DFT results

We ran PET-MAD-S 1.6 (machine-learned potential) on orthorhombic PdTi martensite (+2.4% biaxial strain in the (100) plane) (remark: without LO-TO splitting) and found that its maximum zone-center phonon frequency (no LO-TO splitting) is 242 cm-1.
When ordered Sr0.5Ca0.5Rh2Sn2 (Cmmm, no. 65) (-1.5% uniaxial strain along [001]) is calculated with PET-OMAD-S (machine-learned potential) (remark: without LO-TO splitting), the maximum zone-center phonon frequency (no LO-TO splitting) is 237 cm-1.
We ran PET-OMat-S (machine-learned potential) on InRh2Zn (P4/mmm, no. 123) (remark: without LO-TO splitting) and found that its maximum zone-center phonon frequency (no LO-TO splitting) is 196 cm-1.
When Cu2HgS2SeSiTe (Cm, no. 8) (-1% uniaxial strain along [100]) is calculated with hybrid DFT (HSE06) (remark: without LO-TO splitting), the maximum zone-center phonon frequency (no LO-TO splitting) is 479 cm-1.
We ran PET-OMAD-S (machine-learned potential) on Mg2CuGaSe4 (I-42m) (remark: without LO-TO splitting) and found that its maximum zone-center phonon frequency (no LO-TO splitting) is 298 cm-1.
When Bi4O7 (P-1, no. 2) (+2% biaxial strain in the (001) plane) is calculated with DFT (r2SCAN) (remark: without LO-TO splitting), the maximum zone-center phonon frequency (no LO-TO splitting) is 650 cm-1.
We ran DFT-PBEsol on F5Li2OW (Cm, no. 8) (remark: without LO-TO splitting) and found that its maximum zone-center phonon frequency (no LO-TO splitting) is 952 cm-1.
When AlB2-type HfB2 (P6/mmm) (-1.5% uniaxial strain along [11-20]) is calculated with hybrid DFT (HSE06) (remark: without LO-TO splitting), the maximum zone-center phonon frequency (no LO-TO splitting) is 873 cm-1.
We ran MACE-MPA-0 (machine-learned potential) on H2PbRb (C2, no. 5) (remark: without LO-TO splitting) and found that its maximum zone-center phonon frequency (no LO-TO splitting) is 1289 cm-1.
When CaLi4P2 (R-3m) is calculated with DFT (r2SCAN) (remark: without LO-TO splitting), the maximum zone-center phonon frequency (no LO-TO splitting) is 478 cm-1.
When ordered Hg0.4Zn0.6Se0.8Te0.2 (R3m, no. 160) (-1% biaxial strain in the (0001) plane) is calculated with DFT-PBEsol (remark: without LO-TO splitting), the maximum zone-center phonon frequency (no LO-TO splitting) is 227 cm-1.
When LiAgZnSiSe3Te (P1) is calculated with DFT-PBEsol (remark: without LO-TO splitting), the maximum zone-center phonon frequency (no LO-TO splitting) is 411 cm-1.
When I6Mn2Pb (C2/m, no. 12) is calculated with rVV10 (remark: without LO-TO splitting), the maximum zone-center phonon frequency (no LO-TO splitting) is 152 cm-1.
We ran CHGNet 0.3.0 (machine-learned potential) on Co3CuTa2 (R-3m, no. 166) (+6.75% shear strain between [0001] and [1-100]) (remark: without LO-TO splitting) and found that its maximum zone-center phonon frequency (no LO-TO splitting) is 304 cm-1.
We ran DFT (r2SCAN) on O2SiV (R-3m, no. 166) (remark: without LO-TO splitting) and found that its maximum zone-center phonon frequency (no LO-TO splitting) is 654 cm-1.
We ran PET-OMat-S (machine-learned potential) on BeCd2Hg2Se5 (I-4m2, no. 119) (remark: without LO-TO splitting) and found that its maximum zone-center phonon frequency (no LO-TO splitting) is 439 cm-1.